DFT results

## EuLuCuTe3 (Cmcm)
r²SCAN+rVV10 results
heat of formation: -1.33 eV/atom

## Pu2C2Br (C2/c)
r2SCAN results
Pu 6d PDOS at EF (states/eV/Pu atom): 0.17
Pu 5f PDOS at EF (states/eV/Pu atom): 1.64
C 2p PDOS at EF (states/eV/C atom): 0.10
Br 4p PDOS at EF (states/eV/Br atom): 0.021

## MgNbNi2 (Fm-3m)
r2SCAN results
Nb magnetic moment: 0.09 μ_B
Ni magnetic moment: 0.14 μ_B

## YGa2Ge (P4/mmm)
r2SCAN results
Vzz at the Y nucleus: 1.34 ×10²¹ V/m²
(Vxx − Vyy)/Vzz at the Y site: 0.00
Vzz at the Ga nucleus: 5.76 ×10²¹ V/m²
(Vxx − Vyy)/Vzz at the Ga site: 0.50
magnitude of the Ga quadrupole coupling constant: 23.8 MHz
highest-frequency Ga NQR line: 12.4 MHz

## K3ZnBr5 (I4/mcm)
r²SCAN+rVV10 results
energy above hull (E_hull): 7 meV per atom
cohesive energy (E_coh): 2.99 eV/atom
density: 3.46 g/cc

## MgCu2Au2 (C2/m)
r2SCAN results
mean Bader atomic volume of magnesium: 5.4 Å³
mean Bader atomic volume of copper: 13.5 Å³
mean Bader atomic volume of gold: 21.5 Å³

## Ni6RhPd (P4/mmm)
r2SCAN results
mean imaginary part of the interband dielectric function from 800 to 2500 nm: 42

## FeClO2 (P2/c)
r²SCAN+U shifted to the HSE06 gap results
refractive index (589 nm, nearly ⊥ ab plane): 2.38
b-axis refractive index at 589 nm: 2.45
refractive index at 589 nm in a direction 8° from the a axis: 3.69